First-principles data

PtPdSe4 (P21/c), +1.5% biaxial strain in the (001) plane
functional: r2SCAN+rVV10
energy relative to the unstrained cell: 5.107 meV/atom
mean in-plane stress, positive in tension: 2.424 GPa

trigonal lanthanum yttrium oxide (LaYO3) (P-3m1), +1% [0001] uniaxial strain
functional: r²SCAN
volume: 15.0 Å³ per atom

monoclinic CsF3Ge (P21/m)
functional: SevenNet-l3i5+D3(BJ) (machine-learned potential)
volume: 22.8 Å³ per atom

WAl (P4/mmm)
functional: PBEsol
lowest optical phonon at the zone centre (negative if imaginary): 194.7 cm⁻¹